Calculated properties

Calculations on Cr2PAs (P-6m2) (at 4.5 GPa) with DFT-PBE yield a magnetic moment of 1.0 μB/atom.